First-principles data

ordered NbAs0.25P0.75 in C2 by DFT-PBE -> density of states within about 0.4 eV of the Fermi level 0.266 states/eV per atom
PtCoO2 delafossite, [11-20] axis strained uniaxially by -4.5% by DFT-PBEsol -> density of states within about 0.2 eV of the Fermi level 0.224 states/eV per atom, uniaxial stress, positive in tension -14.98 GPa